{"formula": "Cd3Te5Zn2", "sg": "R3m, rhombohedral", "xc": "PET-OMat-S (machine-learned potential)", "volume [Å3/atom]": 33.6}